{"compound": "C", "space_group": "Fd-3m", "system": "Au on C's site, charge +2, spin 1/2, about C3v symmetry, nucleus: C with 3 C at 1.50 Å and 1 Au at 1.89 Å, with the most spin", "method": "r2SCAN on HSE06 geometries", "remark": "in a test radical the isotropic part was over 25% off the all-electron value", "isotropic HFCC for ¹³C [MHz]": 96.4, "dipolar ¹³C hyperfine coupling constant T (A∥ = a_iso + 2T) [MHz]": 53.4}
{"compound": "4H-carborundum", "system": "Rh in an interstitial position, 4H polytype, charge +1, spin 1, about C3v symmetry, nucleus: C with 4 Si at 1.87 to 1.99 Å and 1 Rh at 2.32 Å, 2.32 Å from the atom with the most spin, mean of 3 alike", "method": "PBEsol on HSE06 geometries", "remark": "the ground state is unsure", "isotropic HFCC for ¹³C [MHz]": 20.8, "dipolar ¹³C hyperfine coupling constant T (A∥ = a_iso + 2T) [MHz]": 4.57, "spin density integrated over the atom's Voronoi cell [electrons]": 0.093}